{"compound": "Pnma BaI2(001) on P63/mmc WSe2(0001)", "method": "r²SCAN+rVV10 with HSE06 band edges", "valence band discontinuity ΔE_v (positive if higher in BaI2) [eV]": -0.504, "conduction band discontinuity ΔE_c (positive if higher in BaI2) [eV]": 1.98}
{"compound": "P-4m2 AlInAs2(100) [zincblende (110)] on F-43m TiCoSb(110)", "method": "r²SCAN+rVV10 with HSE06 band edges", "valence band discontinuity ΔE_v (positive if higher in AlInAs2) [eV]": -0.462, "conduction band discontinuity ΔE_c (positive if higher in AlInAs2) [eV]": -0.464}